Calculations on electrons as charge carriers in Al6Ge5 (space group No. 167) with HSE06+SOC yield a highest power factor over relaxation time (300 K) of 34 ×10¹⁰ W/(m K² s), a highest power factor over relaxation time (600 K) of 78 ×10¹⁰ W/(m K² s) and a highest power factor over relaxation time (900 K) of 110 ×10¹⁰ W/(m K² s). With HSE06+SOC, we obtain for electrons in AgCuAl2Se4 (space group I-42m) a highest power factor over relaxation time (300 K) of 1.7 ×10¹⁰ W/(m K² s), a highest power factor over relaxation time (600 K) of 4.5 ×10¹⁰ W/(m K² s) and a highest power factor over relaxation time (900 K) of 8.1 ×10¹⁰ W/(m K² s). With r2SCAN+SOC, we obtain for electrons as charge carriers in Ba(OH)2·3H2O (space group No. 62) a highest power factor over relaxation time (300 K) of 2.8 ×10¹⁰ W/(m K² s), a highest power factor over relaxation time (600 K) of 7.9 ×10¹⁰ W/(m K² s) and a highest power factor over relaxation time (900 K) of 15 ×10¹⁰ W/(m K² s). Calculations on holes in TlBS3 (space group No. 14) with r2SCAN+SOC yield a highest power factor over relaxation time (300 K) of 5.6 ×10¹⁰ W/(m K² s), a highest power factor over relaxation time (600 K) of 13 ×10¹⁰ W/(m K² s) and a highest power factor over relaxation time (900 K) of 18 ×10¹⁰ W/(m K² s). Calculations on holes in MgHgSi2As4 (space group No. 82) with HSE06+SOC yield a highest power factor over relaxation time (300 K) of 20 ×10¹⁰ W/(m K² s), a highest power factor over relaxation time (600 K) of 48 ×10¹⁰ W/(m K² s) and a highest power factor over relaxation time (900 K) of 65 ×10¹⁰ W/(m K² s). With r2SCAN+SOC, we obtain for holes in Ba2YCu5S6 (space group No. 12) (remark: The undoped crystal's own electrons and holes change the coefficient by 10 μV/K or more up to 10¹⁸ per cm³ at 900 K, and the second set's often at heavier doping and lower temperature too. Those values hang on the gap, and on giving electrons and holes the same relaxation time. r2SCAN usually makes a gap too narrow. HSE06 gives these bands a gap of 1.83 eV) a highest power factor over relaxation time (300 K) of 5.2 ×10¹⁰ W/(m K² s), a highest power factor over relaxation time (600 K) of 14 ×10¹⁰ W/(m K² s) and a highest power factor over relaxation time (900 K) of 22 ×10¹⁰ W/(m K² s). With r2SCAN+SOC, we obtain for electrons as charge carriers in chalcopyrite ZnSnSb2 (remark: The undoped crystal's own electrons and holes change the coefficient by 10 μV/K or more up to 10¹⁹ per cm³ at 600 K and up to 10¹⁹ at 900 K, and the second set's often at heavier doping and lower temperature too. Those values hang on the gap, and on giving electrons and holes the same relaxation time. r2SCAN usually makes a gap too narrow) a highest power factor over relaxation time (with a coefficient of at least 100 microvolt per K, 300 K) of 11 ×10¹⁰ W/(m K² s) and a highest power factor over relaxation time (with a coefficient of at least 100 microvolt per K, 600 K) of 39 ×10¹⁰ W/(m K² s). Calculations on holes in YS2 (space group No. 12) with HSE06+SOC yield a highest power factor over relaxation time (300 K) of 11 ×10¹⁰ W/(m K² s), a highest power factor over relaxation time (600 K) of 35 ×10¹⁰ W/(m K² s) and a highest power factor over relaxation time (900 K) of 58 ×10¹⁰ W/(m K² s).